Simulation summary

GW (G0W0@HSE06) gives AuAlSe2 (I-42d) (on the lattice of AgAlSe2) a calculated minimum direct band gap of 1.343 eV.